Simulation summary

Within hybrid DFT (HSE06), Br in an interstitial position in theta-Al2O3 (in the lowest-energy configuration along its migration path) (remark: not checked against measurements) is found to have a lowest principal value of the elastic dipole tensor for q = +1, EF = E_VBM (positive = expansive) of 9.2 eV, a second-largest principal value of the elastic dipole tensor Pij at q = +1 with the Fermi level at the valence band edge (positive sign for expansion) of 20.1 eV and a largest eigenvalue of the defect force-dipole tensor at charge +1, with the Fermi level at the valence band edge (positive when the defect expands the lattice) of 46.0 eV.
Within DFT (r2SCAN), a Ga atom (with a share of the trapped electrons; neighbours O at 1.83, 1.85 and 1.85 Å; nearest metal In at 2.79 Å; 1.63 Å from the defect) at an O vacancy with one H 4.3 Å away (charge -1; as H on metal; the missing O was bonded to 1 In and 2 Ga; the metals nearest to the vacant site are Ga at 1.6 Å, Ga at 1.7 Å, In at 1.8 Å, Ga at 2.7 Å and Ga at 4.2 Å) in amorphous In-Ga-O with In:Ga = 1:1 (remark: a learned potential made the glass; metals trap two of the electrons, and in HSE06 such forms are almost never as stable as charge +1) is found to have a change in s-orbital occupation in the atomic sphere relative to the same atom in the defect-free structure of 0.05.